rhombohedral Rb$_{2}$AgMoBr$_{6}$ (R-3m); r2SCAN+U+rVV10; mean Bader effective charge Q$_{B}$ of Rb: 0.88 e; mean Bader effective charge Q$_{B}$ of Ag: 0.54 e; mean Bader effective charge Q$_{B}$ of Mo: 1.52 e; mean Bader effective charge Q$_{B}$ of Br: -0.64 e